| Compound | Symmetry | Theory | Electron density-of-states effective mass (HSE06) [m0] |
|---|---|---|---|
| ZnIn2GeN4 | I-42m | HSE06 with spin-orbit coupling where it matters, at 300 K | 0.14 |
| In₅P₃S₃ | Pmm2, #25 | HSE06 with spin-orbit coupling where it matters, at 300 K | 0.16 |
| BaSiS₃ | P2₁/c, #14 | HSE06 with spin-orbit coupling where it matters, at 300 K | 2.32 |
| CaGa₂Sb₂O₇ | R32, #155 | HSE06 with spin-orbit coupling where it matters, at 300 K | 3.40 |
| BeSnAsP | Cc, #9 | HSE06 with spin-orbit coupling where it matters, at 300 K | 0.78 |
| ordered PbTe₀.₈Se₀.₂ | I4/mmm, #139 | HSE06 with spin-orbit coupling where it matters, at 300 K | 0.14 |
| Ca₂Sn₃O₈ | C2/m, #12 | HSE06 with spin-orbit coupling where it matters, at 300 K | 0.38 |